Calculated properties

- CoSi(100)/MnO2(100) contact: r2SCAN+rVV10 with HSE06 band edges (remark: this method failed a lab check: a barrier's change between two metals on one substrate) electron barrier 0.256 eV, hole barrier 1.52 eV
- cubic ZrO2(111) grown on Cu2MgSiS4(010): r2SCAN+rVV10 work of separation 0.819 J/m², shortest distance across 2.04 Å, interface dipole -0.623 eV
- Ti3InN(100) grown on α-W(100): r2SCAN+rVV10 work of separation 5.21 J/m², shortest distance across 2.10 Å, contact potential -0.707 eV
- Sr2B2O5(001) grown on CuGaSe2(110): r2SCAN+rVV10 work of separation 0.978 J/m², shortest distance across 1.93 Å, interface dipole -2.85 eV
- PdSb2(110) grown on NdHg(110): r2SCAN+rVV10 work of separation 2.24 J/m², shortest distance across 2.93 Å, contact potential 0.997 eV
- SrSi6N8(100)/SnSe(010) (Cmcm) heterojunction, lattice match 2: r2SCAN+rVV10 with HSE06 band edges valence offset (film less substrate) -2.87 eV, conduction offset (film less substrate) 1.08 eV
- Zr3GeO8(001) grown on CaO2(001): r2SCAN+rVV10 work of separation 0.768 J/m², shortest distance across 2.16 Å, interface dipole 0.441 eV
- cubic C(110) grown on ScPdSb(110): r2SCAN+rVV10 shortest distance across 2.20 Å
- AlAs(110) grown on SrTiO3(110): r2SCAN+rVV10 work of separation 1.67 J/m², shortest distance across 1.82 Å, interface dipole 1.64 eV
- WSeS/WTeS heterobilayer: HSE06 with r2SCAN's spin-orbit shift calculated lower sheet's gap 1.65 eV, calculated upper sheet's gap 1.90 eV
- trigonal lithium niobate: r2SCAN shear modulus 67 GPa, Young's modulus 169 GPa [experiment: shear modulus = 66.86 GPa (trigonal, single crystal, 298 K, Hill average of single-crystal constants, adiabatic, ultrasonic pulse), Young's modulus = 170 GPa]
- K2PdCl4(001)/BaTiF6(10-10) heterojunction: r2SCAN+rVV10 with HSE06 band edges valence offset (film less substrate) 3.89 eV, conduction offset (film less substrate) 0.298 eV
- SnNb2O6(001) grown on ScAlN2(100) [wurtzite (11-20)]: r2SCAN+rVV10 work of separation 2.20 J/m², shortest distance across 1.76 Å, interface dipole 0.901 eV
- VB2(10-11)/BeO(10-10) contact: r2SCAN+rVV10 with HSE06 band edges (remark: this method failed a lab check: a barrier's change between two metals on one substrate) electron barrier 4.95 eV, hole barrier 4.65 eV
- MgCrO4 (magnesium chromate) [Cmcm]: HSE06 calculated least direct gap 3.87 eV
- Au(100) grown on PbSe(100), lattice match 2: r2SCAN+rVV10 shortest distance across 2.71 Å, interface dipole 0.904 eV
- Au(100) grown on FeSe2(101): r2SCAN+rVV10 (remark: this method failed a lab check: work of separation) work of separation 1.30 J/m²
- Fm-3m Pd(111) on C2/m SrBi2O4(100): r2SCAN+rVV10 shortest distance across 2.29 Å, interface dipole 1.73 eV
- NaTaO3/La0.5Y0.5Al0.75Sc0.25O3 heterostructure, pseudomorphic on SrTiO3(001): a dielectric-dependent hybrid + spin-orbit coupling (remark: this method failed a lab check: barrier for electrons) electron barrier from the first layer into the second 2.58 eV
- hexagonal perovskite Ba5Nb4O15: r2SCAN bulk modulus 122 GPa
- ScB2(0001)/Sr2B2O5(001) contact, lattice match 3: r2SCAN+rVV10 with HSE06 band edges (remark: this method failed a lab check: a barrier's change between two metals on one substrate) electron barrier 3.66 eV, hole barrier 2.51 eV
- BiOI(001) grown on Ca3Ti2O7(100): r2SCAN+rVV10 work of separation 0.335 J/m², shortest distance across 3.40 Å, interface dipole -0.139 eV
- KBiS2(10-14) grown on InP(110): r2SCAN+rVV10 work of separation 0.580 J/m², shortest distance across 2.62 Å, interface dipole -1.51 eV
- K0.5Na0.5Ta0.5Nb0.5O3/Ba0.5Sr0.5TiO3 on SrTiO3(001): a dielectric-dependent hybrid + spin-orbit coupling hole barrier from the first layer into the second -0.390 eV, calculated first layer's gap 3.52 eV, calculated second layer's gap 3.30 eV
- Tl/CdS(10-10) stack: r2SCAN with HSE06 band edges (remark: this method failed a lab check: a barrier's change between two contacts on one III–V crystal; this method failed a lab check: a barrier's change between two nitrides or other such compounds on Si or Ge) electron barrier 0.601 eV, hole barrier 1.56 eV
- P213 CoSi(110) on F-43m CdSe(110), fit 3: r2SCAN+rVV10 with HSE06 band edges (remark: this method failed a lab check: a barrier's change between two metals on one substrate) electron barrier -0.161 eV, hole barrier 1.55 eV
- Fm-3m Mg2Ge(110) on I-42d ZnSnSb2(110): r2SCAN+rVV10 with HSE06 band edges valence offset (film less substrate) -0.0913 eV, conduction offset (film less substrate) -0.0322 eV
- Ca2(O2)F2 [C2/m]: an optimally tuned hybrid calculated band gap 8.2 eV
- R-3m Bi2Se3(0001) on Pa-3 MgTe2(100): r2SCAN+rVV10 work of separation 0.222 J/m², shortest distance across 3.28 Å, interface dipole 0.0261 eV
- Nb2GaC(0001) grown on α-W(110): r2SCAN+rVV10 work of separation 5.60 J/m², shortest distance across 2.65 Å, contact potential -0.212 eV
- MoSe2/WTeS heterobilayer: r2SCAN+rVV10 with HSE06 band edges (remark: this method failed a lab check: barrier for holes) hole barrier from the lower sheet into the upper -0.392 eV
- Sn(110) grown on Ac(100): r2SCAN+rVV10 work of separation 1.93 J/m², shortest distance across 3.37 Å, contact potential 1.91 eV